Calculated properties

| Crystal | Space group | System | Method | Remark | Result |
|---|---|---|---|---|---|
| bare W(110) surface | - | C atom (bonded to 2 C and N, and to W of the surface; C-C 1.42 to 1.46 Å, C-N 1.44 Å, C-surface W 2.43 Å) of intact adsorbed benzotriazole, coverage 0.88 per nm² | RPBE ΔSCF on r2SCAN+rVV10 geometries | not checked against measurements | core-level C 1s binding-energy shift (relative to C bonded to N and 2 C in gaseous benzotriazole, 1.36, 1.39 and 1.41 Å from its heavy neighbours, after adding the adsorbate-free surface's work function) -1.19 eV |
| beta-gallia | C2/m | defect pair of Ga-site Ti and interstitial O, charge -1, on the Ga site with 6 O at 1.94 to 2.07 Å, atom: O with 1 Ti at 1.91 Å, 2 Ga at 1.93 Å and 4 O at 2.22 to 2.48 Å, part of the defect | PBEsol ΔSCF on r2SCAN geometries | such values missed their lab check | O 1s core-level binding energy shift relative to the average over O sites in the perfect crystal -1.91 eV |